Computed values

Q: What does r²SCAN give for silver(II) sulfate (AgSO4) (space group P-1, No. 2) (-3% biaxial strain in the (010) plane)?
A: The lowest optical-branch frequency at the BZ center (negative for an imaginary mode) is 68.48 cm^-1.

Q: What does GGA-PBEsol give for RhPdZnAl (space group P4mm) (+3% uniaxial strain along [110])?
A: The lowest optical-branch frequency at the BZ center (negative for an imaginary mode) is 112.5 cm^-1.

Q: What does r²SCAN give for In5GaP4As2 (space group P3m1, No. 156)?
A: The lowest optical-branch frequency at the BZ center (negative for an imaginary mode) is 32.49 cm^-1, the average κL at 300 K is 20.91 W/(m·K), the in-plane (⊥ c) lattice thermal conductivity at 300 K is 22.85 W/(m·K) and the κl,avg (300 K, no isotope scattering) is 21.00 W/(m·K).

Task: estimate the PET-MAD-S 1.6 (machine-learned potential) result for Sn2Ge4SeTe5 (space group P3m1).
Answer: lowest optical-branch frequency at the BZ center (negative for an imaginary mode) 28.19 cm^-1

Task: estimate the Stillinger-Weber (force field) result for ZnHgSeTe (space group P3m1, No. 156) (+3% biaxial strain in the (001) plane, other dimensions held).
Answer: lowest optical-branch frequency at the BZ center (negative for an imaginary mode) 28.46 cm^-1

Task: estimate the HSE result for IrPtGe (space group F-43m).
Answer: lowest optical-branch frequency at the BZ center (negative for an imaginary mode) 174.6 cm^-1

Task: estimate the GGA-PBEsol result for ScNiCuZn (space group F-43m, No. 216).
Answer: lowest optical-branch frequency at the BZ center (negative for an imaginary mode) 120.1 cm^-1, dimensionless electron–phonon coupling λel-ph 0.603 and electronic MFP λe (T = 300 K) 3.911 nm

Q: What does r²SCAN give for SrTa2S5O (space group Cm, No. 8)?
A: The lowest optical-branch frequency at the BZ center (negative for an imaginary mode) is -46.40 cm^-1, the mean clamped-ion dielectric constant is 7.166 and the orientationally averaged refractive index in the long-wavelength limit is 2.677.